Computed values

[DD-PBE0 on HSE06 geometries] diamond cubic Si [Fd3̄m], point defect Ta(Si), charge 0, spin 1/2, about D2d symmetry, nucleus: Si with 4 Si at 2.36 Å, 8.04 Å from the atom with the most spin, mean of 8 alike: ∫(ρ↑ − ρ↓) dV over the atom's Voronoi cell = 0.001 electrons